First-principles data

[HSE06 hybrid DFT] baddeleyite (ZrO₂), Ni_Zr, total magnetic moment 1 μB for q = -1 and 2 μB for q = -2 (remark: such energies were too low in their lab check): vertical transition energy for radiative electron capture, initial charge state -1 = 2.62 eV, vertical photoionization energy for electron emission from charge state -2 = 4.95 eV
[HSE06 on r2SCAN geometries] amorphous 1:1:2 indium-gallium-zinc oxide, O atom (bonded to 2 In and 2 Zn; 3.70 Å from the defect) at an O vacancy (charge +2; the missing O was bonded to 2 In and 2 Zn; nearest metals Zn at 2.3 Å, In at 2.3 Å, In at 2.3 Å, Zn at 2.8 Å and Zn at 3.2 Å) (remark: such values missed their lab check; a learned potential made the glass): C_Q (e²qQ/h) of ¹⁷O = 2.93 MHz
[r2SCAN meta-GGA] boron volume diffusion in crystalline fcc iridium (remark: this method missed its lab check): excess energy of B on a substitutional site over the most favorable B configuration there = 0.61 eV, energy of the B interstitial relative to the lowest-energy B configuration there = 0.00 eV
[HSE06 ΔSCF on r2SCAN+rVV10 geometries] α-cristobalite SiO₂(101) with 4.9 Q³ silanols/nm², O atom (in C6H16HfN2O; bonded to Hf; accepting 2 H bonds from O) of the adsorbed product of the step O-Hf(NEtMe)3* + O → O-HfO(NEtMe)2* + NEtMe (earlier: Hf(NEtMe)4 binds at O-H and loses NEtMe as HNEtMe), coverage 0.61 × 10¹⁴ cm⁻² (remark: not checked against measurements; the product may have lower forms): O 1s CLS relative to O coordinated to 2 H in an isolated H₂O molecule = -5.08 eV
[RPBE//r2SCAN+rVV10] six-coordinated surface site of ScF₃(100), reaction Sc(NMe2)2* + F* + Ga(NMe2)3(g) → Sc(NMe2)3* + GaF(NMe2)2(g) at a top Sc atom (originally bonded to 6 F), 1.62 nm² slab cell (remark: not checked against measurements; a state may be metastable): ΔE of ligand uptake = 1.91 eV
[rev-vdW-DF2] SiClI(ads) → SiI(ads) + Cl(ads) on NiSi(010) (Ni/Si termination, b < a < c) (remark: not checked against measurements): reaction energy at infinite separation of the adsorbed species = -0.17 eV
[PBE0-D3(BJ)//ωB97X-D3(BJ)] the gas-phase abstraction RuCl4 + CH3 → RuCl3 + CH3Cl (remark: the same calculation in ωB97M-V missed its lab check on activation energies; a ground state's spin is unsure): H(TS) − H(separated reactants) at 298 K on the doublet (S = 1/2) surface = -41.7 kJ mol⁻¹
[LC-ωPBE-D3(BJ)/SMD//B3LYP-D4] Si–F bond cleavage in Si(OH)₃-F by OH⁻ in aqueous solution, no added explicit waters, c(etchant) = 1 mol dm⁻³, via an associative pathway (remark: this method missed its lab check; with so few waters the barrier may be far off): largest free energy barrier at 25 °C measured from the reactants or any preceding minimum = 60.0 kJ mol⁻¹, per-bond log10 TST rate (rate in s⁻¹) for 1 M etchant at T = 25 °C = 2.3
[HSE06 on r2SCAN geometries] non-crystalline Ga₂O₃, O atom (bonded to 3 Ga; 3.68 Å from the defect) at interstitial H (charge -1; as a hydroxyl; nearest metals Ga at 2.5 Å, Ga at 2.6 Å, Ga at 2.9 Å, Ga at 3.2 Å and Ga at 3.2 Å) (remark: such values missed their lab check; a learned potential made the glass; it may ionize in a larger cell; metals trap two of the electrons): C_Q (e²qQ/h) of ¹⁷O = 6.51 MHz
[BEEF-vdW on rev-vdW-DF2 geometries] bare Ta(110), ordered monolayer of the thiol C6H5F9S (R-SH → RS* + ½ H2, R = 1H,1H,2H,2H-perfluorohexyl), 3.72 molecules per nm², 2 per cell (remark: this kind of calculation missed its lab check; such changes were mostly too negative): coating-induced work function change = -0.38 eV
[a collision-limit estimate on r2SCAN-D4//PBE0-D3(BJ)] gas-phase reaction In(Me-amd)3 → In(Me-amd)2 + Me-amd, Me-amd: N,N'-dimethylacetamidinato (remark: not checked against measurements): upper-limit estimate of log10(k∞ / s⁻¹) at T = 200 °C = -12.3, upper-limit estimate of log10(k∞ / s⁻¹) at T = 300 °C = -6.5, upper-limit estimate of log10(k∞ / s⁻¹) at T = 400 °C = -2.4
[r2SCAN+rVV10] orthorhombic (Pca2_1) Hf₀.₅Zr₀.₅O₂(111) ferroelectric capacitor with Ru(0001) electrodes at zero bias, 6 cation planes thick, ordered alloy, hcp Ru strained to fit the film, abrupt single-domain model, polarization counted from cubic fluorite, with Mo in place of all the outermost cations and 1 O added for each outermost cation at its top interface, polarized away from the top interface, planes counted from the interface that the polarization points away from (remark: not checked against measurements): mean Bader charge per cation in cation plane 1 = 2.24 e, mean Bader charge per cation in cation plane 2 = 2.67 e, mean Bader charge per cation in cation plane 3 = 2.67 e, mean Bader charge per cation in cation plane 4 = 2.67 e, mean Bader charge per cation in cation plane 5 = 2.67 e, mean Bader charge per cation in cation plane 6 = 2.53 e
[DFT (PBEsol)] a single Fe adatom on W(110) (remark: the same calculation in r2SCAN+rVV10 missed its lab check on metal adatoms): Eb of the adatom relative to the free atom (negative = bound) = -5.215 eV
[HISS] an O vacancy with added N near the interface of amorphous HfO2 on amorphous SiO2, 1.2 Å into the amorphous HfO2 from interface 1 (remark: one site in one model; includes a wider rearrangement of the stack; the same calculation in HSE06 missed its lab check): Et − Ev (+2/-1), a-HfO₂ = 2.70 eV
[r2SCAN+rVV10] pyridine adsorbed on Ge(100)-(2×1), with one SH and one H on each dimer, and every SH on the same side of the row, coverage 0.78 × 10¹⁴ cm⁻², molecular state (remark: not checked against measurements; at best metastable, as a reacted form is lower in r2SCAN+rVV10): adsorption energy, defined as E(adsorbate/surface) − E(surface) − E(free adsorbate) = -0.59 eV
[HSE06 ΔSCF on r2SCAN+rVV10 geometries] clean (100) surface of MgO, F atom (in FN; bonded to N, and to Mg of the surface) of reacted NF3 (split into FN (on Mg and O) and 2 × F (on Mg)), coverage 0.71 × 10¹⁴ cm⁻² (remark: its lab check passed, but had no case like this; other products may be lower; less sure, as electrons probably drifted into a level that the hole pulls down): F 1s binding energy (referenced to the vacuum level of the adsorbate-free surface, calibrated to one measured line) = 689.54 eV